{"compound": "NiPd", "space_group": "Pmma", "method": "DFT (r2SCAN)", "E_form [eV per atom]": 0.03}
{"compound": "GeNiS3", "space_group": "Amm2", "method": "hybrid DFT (HSE06)", "computed direct gap Eg^dir [eV]": 2.33, "computed Eg (with SOC) [eV]": 2.01}
{"compound": "AgMo2O13P3", "space_group": "P21/c", "method": "hybrid DFT (HSE06)", "computed direct gap Eg^dir [eV]": 3.02}
{"compound": "Ru2Si2Zn", "space_group": "P4/mbm", "method": "DFT (r2SCAN)", "plasma frequency [eV]": 4.79, "rms band velocity at the Fermi level [×10⁵ m/s]": 5.81, "resistivity–mean free path product (ρλ) [×10⁻¹⁶ Ω m²]": 13.2, "plasma frequency along the direction where it is lowest [eV]": 4.78, "largest principal plasma frequency [eV]": 4.82, "ρλ product along the best axis [×10⁻¹⁶ Ω m²]": 12.7}
{"compound": "Cu4GaLa2Sn3", "space_group": "P-4m2", "method": "DFT (r2SCAN)", "ε2^inter(0.5 eV)": 51, "ε2^inter(0.75 eV)": 28, "ε2^inter(1 eV)": 18, "ε2^inter(1.25 eV)": 15, "ε2^inter(1.5 eV)": 18, "ε2^inter(2 eV)": 17}
{"compound": "NH4CN7", "space_group": "P21", "method": "r2SCAN+rVV10 shifted to the HSE06 gap", "E_onset (direct absorption, α = 1/μm) [eV]": 4.81, "computed excess of the optical onset over the energy gap [eV]": 0.06, "E_onset (direct absorption, α = 10/μm) [eV]": 5.59, "optical absorption coefficient for vertical transitions at a wavelength of 589 nm [per μm]": 0.00, "η_max of an ideal 0.5 μm thick solar cell (direct transitions only) [%]": 0.0}
{"compound": "Ge9Pd25", "space_group": "P-3", "method": "DFT (r2SCAN)", "Bader volume averaged over Pd sites [Å³]": 15.7, "Bader volume averaged over Ge sites [Å³]": 12.7}
{"compound": "Y6Rh2Ga", "space_group": "Immm", "method": "DFT (r2SCAN)", "E_form [eV per atom]": -0.61}
{"compound": "CaRuRhAs2", "space_group": "I-4m2", "system": "99Ru Mössbauer spectrum", "method": "DFT (r2SCAN)", "Ru Mössbauer isomer shift with respect to ruthenium metal [mm/s]": -0.56, "e²qQ for Ru [mm/s]": 0.00, "Ru-site Vzz [×10²¹ V/m²]": -0.04, "quadrupole asymmetry parameter for ruthenium": 0.00}
{"compound": "ZnMo2O4", "space_group": "P1", "method": "r2SCAN+U shifted to the HSE06 gap", "refractive index extrapolated to infinite wavelength": 2.29, "ion-clamped dielectric constant": 5.25, "index of refraction at 589 nm": 2.39, "long-wavelength birefringence": 0.032, "birefringence Δn at 589 nm": 0.043, "E_onset (direct absorption, α = 1/μm) [eV]": 3.07}
{"compound": "C10H12IN3O", "space_group": "P-1", "method": "hybrid DFT (HSE06)", "computed direct gap Eg^dir [eV]": 3.36, "computed Eg (with SOC) [eV]": 3.11, "computed SOC-corrected minimum direct gap [eV]": 3.13}
{"compound": "Ca4OP2", "space_group": "I4/mmm", "method": "DFT (r2SCAN)", "K0 [GPa]": 67}
{"compound": "La2Y2In", "space_group": "R-3m", "method": "DFT (r2SCAN)", "remark": "metallic, and in good metals electrons carry most of the heat", "K/G": 1.73, "longitudinal wave speed cL [km s⁻¹]": 3.41, "transverse wave speed cT [km s⁻¹]": 1.95, "mean sound velocity vm [km s⁻¹]": 2.17, "θ_Debye [K]": 200, "lower limit of lattice thermal conductivity [W/m-K]": 0.39}
{"compound": "CsPS5Zr", "space_group": "P-1", "method": "r2SCAN+rVV10", "effective hole mass 23° away from the [011] direction [m₀]": 2.4, "effective hole mass 5° away from the [11−1] direction [m₀]": 3.0, "effective hole mass 26° away from the [101] direction [m₀]": 5.8}
{"compound": "SiTe2", "space_group": "I-42d", "method": "GW (G0W0@r2SCAN)", "computed direct gap Eg^dir [eV]": 2.45, "QP weight at the VBM": 0.77, "Z factor at the conduction band edge": 0.78, "computed Eg (with SOC) [eV]": 1.75, "computed SOC-corrected minimum direct gap [eV]": 2.28}
{"compound": "La2Au4ZnAl3", "space_group": "P-4m2", "method": "DFT (r2SCAN)", "K0 [GPa]": 101}